Computed values

| formula | space group | system | theory | heat of solution of antimony on the palladium sublattice [eV] | Pd-site substitutional solution enthalpy of Sb at solute saturation [eV] | volume change per Sb atom substituting for Pd [Å3] | solute–vacancy binding energy of Sb substituting for Pd [eV] |
|---|---|---|---|---|---|---|---|
| hexagonal Pd3La7 | P6_3mc, No. 186 | Sb in dilute solid solution | r2SCAN meta-GGA | -2.77 | 0.48 | 15.1 | 0.16 |